DFT results

surface-hydroxylated (0001) α-Al₂O₃ (areal density of bridging OH = 15.3 nm⁻²), F atom (bonded to Sn; one of 2 alike) of intact adsorbed SnF4, coverage 0.73 per nm² / r2SCAN on r2SCAN+rVV10 geometries (remark: at best metastable, as a reacted form is lower; a bond of the surface opens) / atoms-in-molecules (AIM) charge on F in the ground state: -0.71 e / final-state partial charge on F from Bader analysis, including the charge of the core hole: 0.04 e / increase in the adsorbate's Bader electron population with the core hole (an overestimate of the charge transfer): 0.17 / difference between the highest and lowest initial-state F 1s shifts of like atoms: 0.11 eV
tetragonal (P42/nmc) Hf0.5Zr0.5O2 with Ce on 6.25% of the cation sites, clamped to the polar phase's (111) plane at +1% biaxial strain, in its own lowest orientation, one quasi-random Hf15Zr15Ce2O64 cell / r2SCAN (remark: the same calculation in r2SCAN+rVV10 missed its lab check; the tetragonal cell has distorted in this method) / ΔE vs. polar Pca21 film: 38.7 meV per formula unit
Si–O bond cleavage in Si(OH)₃-OGe(OH)₃ (a cluster model of SiGe oxide) by HF and H₃O⁺ in aqueous solution, 3 further explicit waters, etchant at 1 mol/L, its parts already together, associative path / ωB97M-V/SMD//B3LYP-D4 (remark: this method missed its lab check; the change with temperature is unreliable) / largest free energy barrier at 80 °C measured from the reactants or any preceding minimum: 70.0 kJ mol⁻¹ / log10 of the Eyring rate constant per bond (s⁻¹) at 80 °C and 1 M preassociated etchant: 2.5
interstitial hydrogen in amorphous indium gallium zinc oxide (In:Ga:Zn = 5:1:3), 168-atom sample no. 6 / HSE06 (relaxed in HSE06) (remark: a learned potential made the glass; not checked against measurements; the RPA puts such levels lower in energy) / level depth EC − ε(+1/-1) with each charge at its own most stable site (charge -1 limited to the hydride form): -1.22 eV / energy of the conduction band minimum relative to the (+1/-1) transition level, between each charge state's most favourable site: -0.89 eV